Calculated properties

Q: What does r²SCAN+rVV10 give for C16H8Cl2N2O2S2 (P-1)?
A: The gap slope with pressure is -136 meV/GPa, the theoretical gap slope with log volume is 1.96 eV, the theoretical least direct gap slope with log volume is 1.96 eV and the hydrostatic bulk modulus is 14.4 GPa.

Q: What does r2SCAN give for SrBiF5 (C2/c)?
A: The gap slope with pressure is 12.5 meV/GPa, the theoretical gap slope with log volume is -0.92 eV, the theoretical least direct gap slope with log volume is -0.92 eV and the hydrostatic bulk modulus is 73.0 GPa.

Q: What does r2SCAN give for huntite (CaMg3(CO3)4)?
A: The gap slope with pressure is 17.4 meV/GPa, the theoretical gap slope with log volume is -1.82 eV, the theoretical least direct gap slope with log volume is -1.94 eV and the hydrostatic bulk modulus is 105 GPa.

Task: estimate the r²SCAN+rVV10 result for monoclinic As2 S2 Se1 (#14).
Answer: gap slope with pressure -90.2 meV/GPa, theoretical gap slope with log volume 1.45 eV, theoretical least direct gap slope with log volume 1.56 eV and hydrostatic bulk modulus 16.0 GPa